According to r²SCAN+rVV10, Ni5Ga2Te4 [P-3m1] has a 3d-projected electron count per Ni site in the occupied bands of 8.9, an occupied Ni 3d band centre relative to E$_{F}$ of -2.08 eV, a 4s-projected electron count per Ga site in the occupied bands of 1.4, an occupied Ga 4s band centre relative to E$_{F}$ of -6.35 eV, a 4p-projected electron count per Ga site in the occupied bands of 2.2 and a 5s-projected electron count per Te site in the occupied bands of 1.8.
According to r2SCAN meta-GGA, Pt$_{2}$RhIn [#119] has a 5d-projected electron count per Pt site in the occupied bands of 9.0, an occupied Pt 5d band centre relative to E$_{F}$ of -3.30 eV, a 4d-projected electron count per Rh site in the occupied bands of 8.4, an occupied Rh 4d band centre relative to E$_{F}$ of -2.23 eV, a 5s-projected electron count per In site in the occupied bands of 1.1 and an occupied In 5s band centre relative to E$_{F}$ of -6.75 eV.